First-principles data

SiCl3OH* → SiCl3* + OH* on Si-terminated tetragonal WSi2(112)
functional: rev-vdW-DF2
remark: this method missed its lab check; the saddle is mainly another motion than the bond's breaking
activation barrier relative to the adsorbed reactant: 0.63 eV
apparent activation barrier, referenced to the gas-phase reactant: 0.09 eV